DFT results

formula  functional  smallest bond length between Si of the adsorbate and Ti of the surface [Å]  minimum Si-Si bond length between adsorbate and surface [Å]  smallest bond length between Br of the adsorbate and Ti of the surface [Å]  d_Cl–Si of the adsorbed species [Å]  d_max(Si-Br) within the adsorbate [Å]
SiBr2Cl adsorbed on Si/Ti-terminated C54-TiSi2(131) (axes a < b < c)  rev-vdW-DF2  2.54  2.84  2.53  2.09  2.61